Computed values

According to optB88-vdW, NaAg2InCl6 (space group R3) has a conduction-band effective mass of 0.38 m_0.

According to DFT-r2SCAN, V2Co (space group I4/mcm) has an average DOS within approximately ±0.2 eV of the Fermi level of 1.074 states/eV per atom.

According to DFT-PBEsol, Ti3Pd2PtIn3 (space group P-62m) has a total magnetic moment per atom of 0.1 Bohr magnetons per atom.

According to PBEsol+SOC, KNp2S6 (space group Immm) has a total magnetic moment per atom of 0.7 Bohr magnetons per atom.

At the LAK level, La2P (space group I4/mmm) (-2.25% biaxial strain in the (001) plane) shows an average DOS within approximately ±0.2 eV of the Fermi level of 1.103 states/eV per atom.

According to DFT-PBEsol, MnAg6Pt2 (space group Immm) (spins ferromagnetic) has a calculated energy gap of 0.0 eV.

According to DFT-r2SCAN, Pt6Cu8SnPb (space group P-1) (-1.5% biaxial strain in the (001) plane, other dimensions held) has an average nearest-neighbor distance ⟨d_NN⟩ of 2.604 Å, a shortest Pt nearest-neighbour distance of 2.553 Å and a d_max from Pt to its first coordination shell of 2.815 Å.

According to DFT-PBEsol, Cs2PdHgBr6 (space group I4/mmm) (-2% uniaxial strain along [100]) has a calculated E_g^dir of 0.803 eV.